Formula & Space group & Theory & Result \\
\hline
CeCoGe & P4/nmm, No. 129 & DFT-r2SCAN & elastic stiffness constant C$_{11}$ 134 GPa; elastic stiffness constant C$_{12}$ 26.5 GPa; elastic stiffness constant C$_{13}$ 50.2 GPa; elastic stiffness constant C$_{33}$ 113 GPa; elastic stiffness constant C$_{44}$ 14.1 GPa; elastic stiffness constant C$_{66}$ 71.5 GPa \\
barium metastannate (BaSnO$_3$) & C2/c, No. 15 & DFT-r2SCAN & nearest-neighbour Sn–O distance 1.99 Å; nearest-neighbour Ba–O distance 2.53 Å \\